crystal & case & theory & remark & result \\
\hline
dehydrated a-SiO$_{2}$ (strained, exposed Si sites, 1.4 free OH nm⁻²) & surface Si atom (bonded to 4 O, and to O of the adsorbate; 1.5 Å below the adsorbate-free surface's top heavy atom) beside intact adsorbed tBuCOOH, coverage 0.69 per nm² & r2SCAN ΔSCF on r2SCAN+rVV10 geometries & its lab check passed, but had no case like this; one small patch, and a learned potential made the glass; the surface is metastable, as it has a lower form; at best metastable, as a reacted form is lower & Si 2p3/2 binding energy (referenced to the vacuum level of the adsorbate-free surface, calibrated to one measured line) 109.62 eV; Si 2p3/2 core-level shift with respect to the substrate line 0.81 eV; Si 2p3/2 initial-state shift vs. the substrate line 1.06 eV; final-state (screening) contribution to the Si 2p3/2 binding energy shift from the substrate line -0.25 eV \\
clean NiSi(010) (Pnma setting, b the shortest axis) & surface Si atom (bonded to 4 Ni and Si, and to C of the adsorbate; 0.2 Å above the adsorbate-free surface's top heavy atom; one of 2 alike) beside reacted AlMe3 (split into C2H6Al (on Ni and Si) and CH3 (on Si)), coverage 0.89 per nm² & RPBE ΔSCF on r2SCAN+rVV10 geometries & its lab check passed, but had no case like this; the thin slab distorts; the surface is metastable, as it has a lower form; other products may be lower & Si 2p3/2 XPS peak position on a Fermi-referenced binding-energy scale calibrated with one measured line 99.33 eV; Si 2p3/2 core-level shift with respect to the substrate line -0.34 eV \\
clean (0001) surface of cobalt & Si atom (in Cl2Si; bonded to 2 Cl, and to 3 Co of the surface) of reacted SiHCl3 (split into Cl2Si (on Co), H (on Co) and Cl (on Co)), coverage 1.19 per nm² & PBEsol ΔSCF on r2SCAN+rVV10 geometries & its lab check passed, but had no case like this; other products may be lower & Si 2p3/2 XPS peak position on a Fermi-referenced binding-energy scale calibrated with one measured line 100.44 eV \\
fully H-covered Si(111) (one terminal H per top Si) & surface Si atom (bonded to 3 Si, and to C of the adsorbate; 0.1 Å below the adsorbate-free surface's top heavy atom) beside reacted CF2 (turned into CHF2 (with H from the slab, on Si)), coverage 0.87 per nm² & r2SCAN ΔSCF on r2SCAN+rVV10 geometries & other products may be lower & Si 2p3/2 binding energy (referenced to the vacuum level of the adsorbate-free surface, calibrated to one measured line) 104.24 eV; Si 2p3/2 core-level shift with respect to the substrate line 0.25 eV; Si 2p3/2 initial-state shift vs. the substrate line 0.01 eV; final-state (screening) contribution to the Si 2p3/2 binding energy shift from the substrate line 0.24 eV \\
distorted form of the adsorbate-free c-TaN(100) surface & Si atom (in C3H10NSi; bonded to N and 3 C) of reacted SiMe3(NHSiMe3) (split into C3H10NSi (on Ta) and C3H9Si (on Ta)), coverage 0.65 per nm² & RPBE ΔSCF on r2SCAN+rVV10 geometries & its lab check passed, but had no case like this; the thin slab distorts; the surface is metastable, as it has a lower form; the slab is probably too thin, so it may be 0.4 eV off; other products may be lower & Si 2p3/2 XPS peak position on a Fermi-referenced binding-energy scale calibrated with one measured line 101.09 eV \\
clean (110) surface of NiAl & Si atom (bonded to 2 F, and to 2 Ni of the surface) of intact adsorbed SiF2, coverage 1.08 per nm² & r2SCAN ΔSCF on r2SCAN+rVV10 geometries & its lab check passed, but had no case like this & Si 2p3/2 XPS peak position on a Fermi-referenced binding-energy scale calibrated with one measured line 100.92 eV \\
TiSi$_{2}$(001) (Strukturbericht C54, clean surface) & surface Si atom (bonded to H, 3 Ti and 2 Si; 0.1 Å above the adsorbate-free surface's top heavy atom) beside reacted HCl (split into Cl (on Ti) and H (on Si and Ti)), coverage 0.64 per nm² & r2SCAN ΔSCF on r2SCAN+rVV10 geometries & its lab check passed, but had no case like this; the thin slab distorts; the surface is metastable, as it has a lower form; includes a rearrangement of the slab; other products may be lower & Si 2p3/2 XPS peak position on a Fermi-referenced binding-energy scale calibrated with one measured line 99.41 eV; Si 2p3/2 core-level shift with respect to the substrate line 0.44 eV; Si 2p3/2 initial-state shift vs. the substrate line 0.49 eV; final-state (screening) contribution to the Si 2p3/2 binding energy shift from the substrate line -0.05 eV \\
amorphous Si$_{3}$N$_{4}$ bearing 4.3 NH$_{2}$ groups and 4.3 NH groups per square nanometer & Si atom (bonded to H and 3 Cl, and to N of the surface) of intact adsorbed SiHCl3, coverage 0.86 per nm² & r2SCAN ΔSCF on r2SCAN+rVV10 geometries & its lab check passed, but had no case like this; one small patch, and a learned potential made the glass; the surface is metastable, as it has a lower form & Si 2p3/2 binding energy (referenced to the vacuum level of the adsorbate-free surface, calibrated to one measured line) 106.87 eV; Si 2p3/2 core-level shift with respect to the substrate line 1.64 eV; Si 2p3/2 initial-state shift vs. the substrate line 1.52 eV; final-state (screening) contribution to the Si 2p3/2 binding energy shift from the substrate line 0.12 eV \\